DFT results

Mo₁₂PtGe₃ (space group Pmmm, no. 47), V_Ge⁰ center (site 2 of 2), 32-atom cell
functional: HSE06 hybrid DFT
DOS near E_F (about ±0.4 eV): 0.431 states/eV per atom